Computed values

a shorted capacitor of wurtzite AlN (0001) between Pt(111) electrodes (8 cation planes thick, fcc Pt strained to fit the film, abrupt single-domain model, with 2/3 N added for each outermost cation at its top interface, polarized away from the top interface, planes counted from the interface that the polarization points away from) was studied in r2SCAN+rVV10 (remark: not checked against measurements; an electrode reconstructed), where its DOS at the Fermi level in cation layer 1 equals 0.00056 per eV per cation, its DOS at the Fermi level in cation layer 2 equals 9.8e-05 per eV per cation, its DOS at the Fermi level in cation layer 3 equals 1.6e-05 per eV per cation, its DOS at the Fermi level in cation layer 4 equals 1.7e-05 per eV per cation, its DOS at the Fermi level in cation layer 5 equals 8.9e-05 per eV per cation and its DOS at the Fermi level in cation layer 6 equals 0.00044 per eV per cation.
Sn-doped cubic SrTiO3 (Pm-3m) with 6.25% of the Ti sites substituted (1.0×10²¹ cm⁻³) (periodic array of neutral dopants, at the undoped r2SCAN lattice, no spin-orbit coupling) was studied in HSE06 on r2SCAN geometries (remark: not checked against measurements; forms that distort the whole host were lower), where its v_doped/v_undoped (conduction band velocity, supercell folding corrected, at the filling level for one electron per dopant) equals 1, its spectral weight of the unfolded conduction band at the hypothetical E_F for n = N_dopant equals 72 %, its relative Sn weight in conduction-band states at the one-electron-per-dopant filling level equals 0.0 % and its host CB weight on the substitution site before doping (at E_F for one electron per dopant) equals 6.0 %.
Er on In's site in bixbyite In2O3 (Ia-3) (C2-symmetric In site, charge +2, no free-carrier scattering, 1e20 defects/cm³) was studied in PBEsol (partly with r2SCAN force constants) + T-matrix and Boltzmann transport (remark: the same calculation in r2SCAN missed its lab check on dopants that give free carriers; the defect's scattering is probably a little low), where its κ_L (300 K, defect IFC perturbation only) equals 10.8 W/(m·K).
An O atom (bonded to 3 Ga and 1 Zn at 1.91 to 2.39 Å) in amorphous ternary oxide containing gallium and zinc in a mole ratio of 5 to 1 (defect-free, quenched sample 7) was studied in r2SCAN (remark: such values missed their lab check; a learned potential made the glass), where its ¹⁷O quadrupolar coupling constant C_Q equals 2.83 MHz and its asymmetry parameter η of the electric field gradient tensor equals 0.37.